Simulation summary

BaLa2O4 [Fd-3m] by r2SCAN+rVV10 -> modulus of rigidity (G) 26 GPa, Young's modulus (Y) 73 GPa